With SCAN+rVV10, we obtain for tetragonal HfTiTe$_4$ (space group I$\bar{4}$m2) a mean density of states in a window of roughly ±0.4 eV centred on E$_F$ of 0.529 states/eV per atom. Calculations on tetragonal Ta$_3$Cu$_2$ (space group I4/mmm) with PET-OMat-S (machine-learned potential) yield a c$_{44}$ of 73.27 GPa, a Hill-averaged Poisson ratio of 0.353, a polycrystalline P-wave velocity of 4.214 km/s, a v$_t$ (polycrystal) of 2.008 km/s and a Debye temperature (elastic) of 267.5 K. Calculations on tetragonal ZrAuAg (space group I4mm) with r2SCAN+SOC yield a volume per atom of 18.7 Å3/atom. With MACE-MPA-0 (machine-learned potential), we obtain for TiNbAl (space group P63/mmc) a bulk modulus K of 164 GPa. With PBEsol+DMFT, we obtain for tetragonal ZrNi$_2$P$_2$ (space group I4/mmm) a largest paramagnetic-state d-shell local moment at long times of 0.023 Bohr magnetons, a largest instantaneous d-electron local moment of 0.952 Bohr magnetons and a mass enhancement m*/m of 1.076. Calculations on rhombohedral nickel metasilicate (space group R$\bar{3}$) (under uniaxial strain of -1.5% in the [0001] direction) with HSE06 yield a highest spin moment of any atom of 1.736 Bohr magnetons, a strain energy E$_s$ of 2.179 meV atom⁻¹ and a uniaxial stress σ (positive in tension) of -5.346 GPa. With HSE06, we obtain for tetragonal MgY$_2$Ag (space group P4/mmm) (remark: without LO-TO splitting) an ω$_{max}$(Γ) of 228 1/cm. Calculations on rhombohedral In$_2$Ga$_2$S$_3$Se (space group R3m) with r2SCAN0 yield a calculated smallest direct gap of 2.571 eV. Calculations on rhombohedral HfZrRh$_2$P$_2$ (space group R3m) with PBEsol on HSE06 bands + SOC yield a one-third of the trace of the electron mobility tensor at 300 K of 168.5 cm2/V·s, a basal-plane component of the electron mobility tensor at 300 K of 168.0 cm2/V·s, an electron mobility (∥ c, 300 K) of 169.5 cm2/V·s, a 300 K hole mobility μ$_p$, avg. over crystal directions of 184.7 cm2/V·s, an in-plane (ab) hole mobility at 300 K of 181.2 cm2/V·s and a μ$_h$ along c at 300 K of 191.7 cm2/V·s. With HSE06, we obtain for cubic ScPtAs (space group F$\bar{4}$3m) a calculated electronic band gap of 0.15 eV. With PET-MAD-S 1.6+D3(BJ) (machine-learned potential), we obtain for monoclinic Ba$_4$AsSe$_2$Br (space group P2/m) (remark: without LO-TO splitting) an ω$_{max}$(Γ) of 142 1/cm. Calculations on tetragonal yttrium oxytelluride (space group I4/mmm) (pressure: 2.5 GPa) with PET-MAD-S 1.6 (machine-learned potential) yield a Tr(κ$_L$)/3 at 300 K of 14.26 W/(m·K), a lattice contribution to the thermal conductivity normal to the c axis at 300 K of 17.44 W/(m·K), a lattice thermal conductivity in the c direction at 300 K of 7.891 W/(m·K) and an orientation-averaged phonon thermal conductivity at 300 K for isotopically pure material of 14.67 W/(m·K). Calculations on trigonal InGaAlAs$_3$ (space group P3m1) with PET-MAD-S 1.6+D3(BJ) (machine-learned potential) yield a volume per atom of 24.3 Å3/atom. Calculations on rhombohedral PbHg$_4$S$_4$Se (space group R3m) with TPSSh yield a calculated smallest direct gap of 0.673 eV. Calculations on trigonal VTiS$_3$Se (space group P3m1) with HSE06+D3(BJ) yield a net magnetization of 0.17 μB/atom. Calculations on hexagonal Ti$_2$In (space group P6$_3$/mmc) with MACE-MPA-0 (machine-learned potential) yield a lowest ω$_{opt}$(Γ) (< 0 if imaginary) of 50.38 1/cm.